[DFT (PBEsol)] MgCr5Se8 (space group I-4m2), V substituting for Cr (4-fold site), 1 in 10: lattice constant a = 7.447 Å, c-axis length = 10.53 Å, average distance from the impurity site to the 4 nearest atoms = 2.433 Å, volume change per atom = 0.182 %
[DFT (r2SCAN)] orthorhombic Ga4Al3P7 (space group Imm2), germanium substitutional on gallium (site 1 of 2), site fraction 1/8: lattice constant a = 3.880 Å, unit-cell edge length b = 26.97 Å, c-axis length = 5.471 Å, average distance from the impurity site to the 4 nearest atoms = 2.404 Å, volume change per atom = 0.267 %
[DFT (r2SCAN)] tetragonal CaAgAl6 (space group P4/mmm), germanium substitutional on aluminum (4-fold site), site fraction 1/24: lattice constant a = 4.294 Å, c-axis length = 8.668 Å, average distance from the impurity site to the 4 nearest atoms = 2.635 Å, volume change per atom = 0.421 %
[DFT (PBEsol)] Ta3In, (110) film, approximately 7 Å thick: lattice constant a = 4.821 Å, unit-cell edge length b = 6.319 Å, mean distance to the closest neighbouring atom = 2.792 Å, vertical height h between the lowest and highest atoms = 5.536 Å
[hybrid DFT (HSE06)] monoclinic Sc2S3 (space group C2/c): lattice constant a = 6.496 Å, unit-cell edge length b = 10.95 Å, c-axis length = 6.349 Å
[DFT (r2SCAN)] trigonal MnTi3C2As2 (space group P3m1): lattice constant a = 3.197 Å, c-axis length = 11.55 Å
[DFT (r2SCAN)] Zn4S3Se (space group P63mc), Bi substituting for Se, 1 in 6: lattice constant a = 3.863 Å, c-axis length = 25.51 Å, average distance from the impurity site to the 4 nearest atoms = 2.608 Å, volume change per atom = 1.377 %
[DFT (r2SCAN)] monoclinic WTi2SiC4 (space group Pm): lattice constant a = 5.763 Å, unit-cell edge length b = 3.224 Å, c-axis length = 10.63 Å